Computed values

[r2SCAN meta-GGA] Li2AsPS6 (Cm), under biaxial strain of +1% in the (100) plane: direction-averaged hole mass mh (harmonic mean) = 1.132 m0, ΔE vs. the undeformed cell = 0.360 meV/atom, avg. in-plane stress (+ = tension) = 0.329 GPa